{"compound": "CsCl-type MgLi", "method": "r²SCAN", "enthalpy of formation [eV/atom]": -0.06}
{"compound": "PdCuTe2Se2", "space_group": "P2/m, monoclinic", "system": "3/3 superlattice", "method": "HSE06", "enthalpy of formation [eV/atom]": -0.14}